First-principles data

crystal & symmetry & case & theory & remark & result \\
\hline
BaPd$_2$SbP (118) surface & I4/mmm & top layer Ba, then Pd & r²SCAN & - & azimuthally averaged tensile surface stress 0.5 N/m \\
CdZnS2 & P-4m2 & Ni on Zn's site & r²SCAN with HSE06 band edges & - & free-to-bound emission linewidth at 300 K (electron capture in charge state +1) 0.33 eV \\
cubic diamond (carbon) & - & Al$_{\mathrm{C}}$–Al$_{\mathrm{C}}$ complex & HSE06 & - & pairing energy for Fermi energy at the valence band edge (> 0 is attractive) 3.26 eV; pairing energy for Fermi energy at mid-gap (> 0 is attractive) -0.66 eV; pairing energy for Fermi energy at the conduction band edge (> 0 is attractive) -3.87 eV; pairing energy for neutral defects (> 0 is attractive) 2.88 eV \\
ferroelectric orthorhombic zirconia & - & point defect Ga$_{\mathrm{Zr}}$ & r²SCAN with HSE06 band edges & further charges may be stable & (−1/+1) level's depth below the conduction band minimum 4.40 eV \\
ScGaO$_3$ (10$\bar{1}$0) surface & P6$_3$cm & top layer O, then ScGaO, O and ScGaO$_3$, from the bulk band edges & r²SCAN & - & ionisation energy 6.39 eV \\
Ni$_2$MnAl (100) surface & Fm$\bar{3}$m & top layer MnAl, then 2 Ni and, on the other side, top layer 2 Ni, then MnAl & r²SCAN & - & mean surface energy γ 2.36 J/m2; mean tensile surface stress averaged over in-plane directions 2.9 N/m \\
RhGa$_3$ (001) surface & P4$_2$/mnm & top layer 1.5 Ga (out of 2 Ga), then RhGa and, on the other side, top layer 0.5 Ga (out of 2 Ga), then RhGa & r²SCAN & - & mean surface energy γ 1.01 J/m2; mean tensile surface stress averaged over in-plane directions 1.0 N/m \\
CaLaAgTe$_3$ & P2$_1$/m & point defect V$_{\mathrm{Ca}}$, optimal growth conditions for forming the defect & r²SCAN+rVV10 with HSE06 band edges & - & formation energy ΔE$_f$ with the Fermi level at the center of the bandgap 1.18 eV \\